According to r²SCAN-D4/SMD//B3LYP-D4, Si–O bond cleavage in SiF3-OTi(OH)3 (titanium silicate cluster model) by HF2⁻ in aqueous solution (3 further explicit waters, etchant at 1 mol/L, associative path) (remark: this method missed its lab check; includes the metal's uptake of water; the metal may hold too few waters; forms with a further bridge, which can be much lower, were left out) has a Gibbs energy of the reactant complex relative to the separated reactants (25 °C) of -4.3 kJ/mol, a Gibbs energy of the first transition state relative to the separated reactants (Si-F forms and H transfer, 25 °C) of 14.2 kJ/mol, a Gibbs energy of the first intermediate relative to the separated reactants (adduct, 25 °C) of -36.8 kJ/mol, a Gibbs energy of the second transition state relative to the separated reactants (Si-F forms, 25 °C) of -8.3 kJ/mol, a Gibbs energy of the second intermediate relative to the separated reactants (adduct, 25 °C) of -59.8 kJ/mol and a Gibbs energy of the third transition state relative to the separated reactants (3 H transfers, 25 °C) of -14.5 kJ/mol.
At the PBEsol on HSE06 geometries level, a pair made of a C substitutional and a N substitutional in diamond-cubic germanium in Fd-3m (at the measured lattice, charge -2, spin 1/2, about C1 symmetry, nucleus: Ge with 4 Ge at 2.45 to 2.53 Å, 2.53 Å from the atom with the most spin) (remark: probably depends on the cell's size; rough, as it's sensitive to the k-mesh; the isotropic part lacks core polarization) shows an isotropic ⁷³Ge hyperfine coupling a of -18.5 MHz and an axial ⁷³Ge hyperfine coupling b (A∥ = a + 2b) of -2.66 MHz.
According to rev-vdW-DF2//r²SCAN+rVV10, the reaction Mg-O-H* + AlMe3 → Mg-O-AlMe2* + CH4 (next cycle's ligand exchange; following O-H* + MgCp2 → O-Mg(C5H5)* + CpH and then O-Mg(C5H5)* + H2O → O-Mg(OH)* + CpH; the grafted Mg is bonded to two O and one OH of the surface) on α-cristobalite SiO2(101) with 4.9 single silanols per nm² (1.63 nm² cell) (remark: r2SCAN+rVV10 missed its lab check on barriers; other bonds change too; the reference surface relaxed to a lower form; the starting fragment isn't quite the equation's; the surface rearranged as it relaxed) has an activation barrier (from the adsorbed state) of 1.08 eV.
According to r²SCAN ΔSCF, a pair made of Hf incorporated on the La sublattice and Sr incorporated on the La sublattice in hexagonal lanthana (charge -2, on the O site with 4 La at 2.37 to 2.45 Å, atom: O with 1 Hf at 2.16 Å, 3 La at 2.59 to 2.79 Å and 1 Sr at 2.88 Å, 2.2 Å from the defect) (remark: such values missed their lab check) has a core-level O 1s binding-energy shift (relative to the same site in the perfect crystal) of 0.24 eV, a core-level O 1s binding-energy shift (relative to the mean over O's sites in the perfect crystal) of -0.02 eV, an initial-state part of the O 1s shift (relative to the same site in the perfect crystal) of 0.06 eV and a final-state (screening) part of the O 1s shift (relative to the same site in the perfect crystal) of 0.18 eV.
According to r2SCAN, a pair made of Hf incorporated on the Zr sublattice and Ti incorporated on the Zr sublattice in baddeleyite (zirconium dioxide) (charge 0) has a Bader charge of O (one atom 1.2 Å from the defect's centre) of -1.32 e, a Bader charge of O (one atom 1.5 Å from the defect's centre) of -1.32 e, a Bader charge of O (one atom 2.3 Å from the defect's centre) of -1.22 e, a Bader charge of O (mean over 2 atoms 2.7 Å from the defect's centre) of -1.36 e, a Bader charge of O (one atom 2.8 Å from the defect's centre) of -1.25 e and a Bader charge of O (one atom 2.9 Å from the defect's centre) of -1.30 e.
At the binary-encounter-Bethe (BEB) theory on G0W0 levels//ωB97X-D3(BJ) level, gaseous B(OEt)2 (name: diethoxoboron) (remark: not checked against measurements) shows a total electron-impact ionization cross section at 70 eV of 16.6 Å², a total electron-impact ionization cross section at 100 eV of 16.4 Å², a total electron-impact ionization cross section at 200 eV of 13.3 Å², a total electron-impact ionization cross section at 500 eV of 7.94 Å² and a total electron-impact ionization cross section at 1000 eV of 4.84 Å².
According to r²SCAN+rVV10, a freestanding (0001)-oriented film of wurtzite AlN (P63mc, 7 cation layers thick) (2×2 cell, with 3 × (OH⁻ added on the positive face and H⁺ added on the negative face), doped with 1 La for Al per 33 Å² cell, dopants in the middle layers) (remark: not checked against measurements) has a mean change on doping in the bond vectors of cation layer 7 (counted from the polarization's positive face) of 0.01 Å.
At the PBEsol level, copper atoms randomly occupying iridium lattice sites in cubic Ir (iridium) in Fm-3m (12.0 per 100 lattice sites) shows a typical distance from Cu to the nearest Cu of 2.65 Å, a typical distance from Cu to the nearest Ir of 2.67 Å and a typical distance from Ir to the nearest Ir of 2.68 Å.
At the r²SCAN+rVV10 level, Pca2₁ HfO2 with 6.25% Sr on cation sites, compensated by vacancies on 3.12% of O sites ((001) film at +2% biaxial strain, one quasi-random Hf30Sr2O62 cell) shows a mean polar displacement of the anions from their fluorite sites of 0.254 Å and a mean in-plane stress (positive if tensile) of 7.6 GPa.
At the HISS level, Te incorporated on the O sublattice in α-aluminum oxide in R-3c (net spin 0 μB at charge +6 and 1 μB at charge +5) (remark: it has rearranged away from the named sites; the same atoms are lower as another defect; an unsure charge correction) shows a mass-weighted displacement ΔQ between the charge states (+6/+5) of 4.78 amu^½ Å and a largest displacement of an atom between the charge states (+6/+5) of 0.35 Å.
At the HSE06 at r²SCAN's lattice level, a pair made of S incorporated on the O sublattice and a Zn-site vacancy in B4 zinc oxide (charge 0, Cs symmetry, local vibrational mode: the 2nd highest of 4 found about its light atoms, mostly of atoms other than the defect's S, in a phonon gap) (remark: its lab check passed, but had no case like this) shows a harmonic wavenumber of 377 cm-1.
According to HSE06 on r²SCAN+rVV10 geometries, Pca2₁ Hf0.75Zr0.25O2 with 6.25% Sc on cation sites, compensated by vacancies on 1.56% of O sites (stress-free, one quasi-random Hf23Zr7Sc2O63 cell, uniform polarization reversal with the polar and spacer layers swapping roles) (remark: another path to the same state is lower) has a calculated band gap (at the transition state) of 5.39 eV.
At the r²SCAN+rVV10 level, a wurtzite Al0.67Sc0.33N(0001) film sandwiched between two Pt(111) electrodes under short-circuit boundary conditions (8 cation planes thick, ordered alloy with zigzag chains of the rarer cation, fcc Pt strained to fit the film, abrupt single-domain model, with Al in place of the metal of the electrode's first plane at its top interface) (remark: not checked against measurements; an electrode reconstructed) shows a difference between the polarities in the two interfaces' mean electron barrier (polarized up minus down) of -0.60 eV, an energy difference between the polarities (polarized up minus down) of 4.05 J/m² and a voltage on the top electrode that makes both polarities equally stable (to first order) of -1.93 V.
At the r2SCAN level, vacancy-mediated migration of Na in cubic TiRu in Pm-3m (on Ru's site, paired with a vacancy of Ru) (remark: not checked against measurements) shows a solute-vacancy binding energy (positive if they attract) of 0.05 eV.
According to rev-vdW-DF2, the band of the symmetric N-H stretch of weakly hydrogen-bonded NH2 bonded to Ga and Hf (one mode per cell) at the reacting site after the step N-H* + HfCl4 → N-HfCl3* + HCl on GaN(10-10) with 1 ML NH2 atop surface Ga and 1 ML H atop surface N (one per site) (1.0 nm² cell) (remark: the product may have lower forms) has a mean length of the stretching bonds of 1.030 Å.
At the PBE0-D3(BJ)/SMD//B3LYP-D4 level, In–As bond cleavage in In(OH)2(H2O)-AsH2 (a cluster model of InAs) by HF2⁻ in aqueous solution (3 further explicit waters, etchant at 1 mol/L, a path on which the metal first binds the new group) (remark: this method missed its lab check; includes the metal's uptake of water; the metal may hold too few waters) shows a Gibbs energy of the first intermediate relative to the separated reactants (with the bond whole and a new group other than water on the metal, 25 °C) of -26.3 kJ/mol.
According to HSE06, an N vacancy near the interface of Al2O3 on Al0.25Ga0.75N(0001) (6.1 Å into the Al0.25Ga0.75N from interface 2, the N face, (000-1), of Al0.25Ga0.75N against Al2O3, at a site bonded to 1 Al + 3 Ga) (remark: one site in one model; this method missed its lab check) has a transition level above valence band of Al0.25Ga0.75N (+3/+1) of 0.69 eV, a transition level below conduction band of Al0.25Ga0.75N (+3/+1) of 3.02 eV, a transition level above valence band of amorphous Al2O3 (+3/+1) of 1.74 eV, a transition level below conduction band of amorphous Al2O3 (+3/+1) of 3.70 eV, a transition level above valence band of Al0.25Ga0.75N (+1/0) of 3.27 eV and a transition level below conduction band of Al0.25Ga0.75N (+1/0) of 0.44 eV.
According to BEEF-vdW on rev-vdW-DF2 geometries, an ordered monolayer of the alkyne C12H5F17 (R-C≡CH → RCC* + ½ H2, R = 1H,1H,2H,2H-perfluorodecyl) on uncoated TiN(100) substrate (3.74 molecules per nm², 2 per cell) (remark: this kind of calculation missed its lab check; such changes were mostly too negative) has a change in work function on coating of 2.63 eV.
According to HSE06-D3(BJ)//r²SCAN+rVV10, the ligand transfer O* + Hacac → O-H* + acac*, which hands acac to a top W atom (originally bonded to 5 O) on bare monoclinic WO3(001) (1.08 nm² cell) (remark: not checked against measurements; its electronic state is in doubt; other bonds change too) has a reaction energy (from the separated reactants to the product) of 2.96 eV.
At the r2SCAN level, Li incorporated on the Si sublattice in orthorhombic IrSi (iridium monosilicide) in Pnma (remark: not checked against measurements) shows a solution energy (against bulk Li and bulk Si) of 1.91 eV.
At the B3LYP-D4/C-PCM with no outer waters level, aqueous-phase [Fe(C6H6NO6)(H2O)2] (distorted octahedral, sextet, ligand bound by 1 amine N and 3 carboxyl O; ligand, in any protonation state: nitrilotriacetate) shows a shortest bond length from Fe to the ligand's carboxyl O of 1.969 Å, a longest bond length from Fe to the ligand's carboxyl O of 1.974 Å, a bond length from Fe to the ligand's amine N of 2.241 Å, a shortest bond length from Fe to water of 2.082 Å and a longest bond length from Fe to water of 2.119 Å.
At the PBEsol on HSE06 geometries level, a pair made of a Zn substitutional and a Ni interstitial defect in diamond cubic silicon in Fd-3m (charge -1, spin 1/2, about Cs symmetry, nucleus: Si with 1 Ni at 2.30 Å and 4 Si at 2.35 to 2.45 Å, 2.3 Å from the atom with the most spin) shows a net spin on the atom (in its Voronoi cell) of 0.052 electrons.
At the DLPNO-CCSD(T)/CBS//B3LYP-D4 plus ωB97M-V/SMD solvation level, the aqueous cleavage of the Si-Si bond of Si(SiH3)F2-SiH3 (a cluster model of silicon) by water (4 further explicit waters, in pure water, an alternative to the lowest path found, associative path) (remark: this method missed its lab check) shows a Gibbs energy barrier at 25 °C (largest rise from the reactants or any minimum reached first) of 98.8 kJ/mol.
According to PBEsol, an isolated aluminum adatom on the (111) surface of platinum subjected to 1.5% tensile biaxial strain has a distance to the nearest Pt atom (at the easiest hop's saddle) of 2.33 Å, a height above the clean surface's outermost atom (at the easiest hop's saddle) of 1.71 Å, a Bader charge (at the easiest hop's saddle) of 1.42 e and a magnitude of its Hirshfeld spin moment (at the easiest hop's saddle) of 0.00 μB.
According to r2SCAN, the recoil ejection of H from the surface of initially bare β-Si3N4(10-10), then modified (added HF: 0.8 per nm²) (kick along the outward normal to the H atom, which has 1 H-N bond to the surface and lies 1.33 Å below the highest atom, 1.32 nm² cell at 0 K) (remark: not checked against measurements) has a frozen-atom removal energy (to take neutral H far away with every atom frozen) of 4.23 eV.
According to r²SCAN-D4/SMD//B3LYP-D4, H3O⁺-mediated Y–O bond hydrolysis in Y(OH)2(H2O)–OY(OH)2(H2O) (Y2O3 cluster model) in aqueous solution (3 further explicit waters, etchant at 1 mol/L, hydrolysis) (remark: this method missed its lab check; includes the metal's uptake of water; the metal may hold too few waters; forms with a further bridge, which can be much lower, were left out) has a Gibbs energy of the transition state relative to the separated reactants (Y-O breaks, 25 °C) of -91.6 kJ/mol and a Gibbs energy of the product complex relative to the separated reactants (25 °C) of -103.1 kJ/mol.
At the r²SCAN with HSE06 band edges level, a W interstitial defect in rhombohedral LAO (in the growth that favours it most, with chemical potentials relative to the elements of 0 eV for W) (remark: a lower state may be missing; an unsure finite-size correction; not checked against measurements) shows a formation energy with Fermi level at valence band top (charge +4) of -1.73 eV.
At the r²SCAN-D4 on a saddle from the learned potential OrbMol-v2 level, the insertion channel of the gas-phase SiF2 + Ta(CH3)3Cl2 reaction leading to Ta(SiF2CH3)(CH3)2Cl2 (remark: not checked against measurements; DFT didn't confirm this saddle) shows a transition-state electronic energy relative to the separated reactants (singlet path) of -23.7 kJ/mol.
According to B2GP-PLYP-D3(BJ)//ωB97X-D3(BJ), the gas-phase dissociative electron attachment e⁻ + SbMe2(NEtMe) → SbMe(NEtMe) + CH3⁻ (remark: not checked against measurements) has a thermochemical threshold energy at 0 K of 2.42 eV.
At the PBEsol on rescaled r²SCAN geometries level, one F atom captured by the Zr monovacancy in orthorhombic ZrSi2 (zirconium disilicide) in Cmcm (remark: not checked against measurements) shows a log10 of the vacancies per host atom needed to trap half of the F (100 °C) of -22.0, a log10 of the vacancies per host atom needed to trap half of the F (400 °C) of -12.6 and a log10 of the vacancies per host atom needed to trap half of the F (800 °C) of -8.2.
According to collision-limit rate theory on ωB97M-V//ωB97X-D3(BJ), the gas-phase conversion of ScCl3 to Sc(CH3O)Cl2 via protonolysis by CH3OH with release of HCl (remark: this method missed its lab check on rates; no saddle was found, and the real rate may be far lower; the pair may be trapped as a complex) has a log10 of an upper bound on the reaction probability per collision (100 °C, high-pressure limit) of -1.5, a log10 of an upper bound on the reaction probability per collision (200 °C, high-pressure limit) of -1.3, a log10 of an upper bound on the reaction probability per collision (300 °C, high-pressure limit) of -1.1 and a log10 of an upper bound on the reaction probability per collision (400 °C, high-pressure limit) of -1.0.
According to HSE06 on r²SCAN geometries, a Ga atom (bonded to 5 O; to 4 O without the defect; 2.49 Å from the defect) at interstitial H (charge -1; as a hydroxyl; nearest metals Ga at 2.3 Å, In at 2.5 Å, Ga at 2.5 Å, In at 2.6 Å and In at 2.9 Å) in amorphous In-Ga-Zn oxide (In:Ga:Zn = 3:2:1) (remark: such values missed their lab check; a learned potential made the glass; metals trap two of the electrons, and in HSE06 such forms are almost never as stable as charge +1; includes a lasting rearrangement of the glass) has a quadrupole coupling C_Q of ⁷¹Ga of 27.9 MHz.